First-principles data

Formula & Symmetry & Functional & Result \\
\hline
CuC5N2H5I & P-1 & r2SCAN+rVV10 & elastic modulus c45 -10.1 GPa; elastic modulus c46 4.9 GPa; elastic modulus c56 -1.3 GPa \\
Ba1 Ir1 La3 & C2/m & r2SCAN meta-GGA & elastic modulus c44 13.4 GPa; elastic modulus c55 10.9 GPa; elastic modulus c66 15.3 GPa; elastic modulus c15 -4.7 GPa; elastic modulus c25 -2.4 GPa; elastic modulus c35 2.2 GPa \\
Co4Al3Si & P4/mmm & r2SCAN meta-GGA & elastic modulus c11 332 GPa; elastic modulus c12 138 GPa; elastic modulus c13 144 GPa; elastic modulus c33 305 GPa; elastic modulus c44 153 GPa; elastic modulus c66 151 GPa \\
Rh2 Sb2 Sc1 V1 & Pmn21 & r2SCAN meta-GGA & elastic modulus c44 63.0 GPa; elastic modulus c55 59.9 GPa; elastic modulus c66 49.2 GPa \\